Simulation summary

| crystal | theory | formation energy relative to the atom in crystalline Si [eV] | energy change in the hop [eV] |
|---|---|---|---|
| Si hopping along Si⁰-Si³⁺-O at a Si(110)/SiO2 interface, model A (entry 8: Si-Si 2.34 Å, Si-O-Si 134°) | HSE06 (CP2K, on a learned potential's structure) | 4.07 | -0.742 |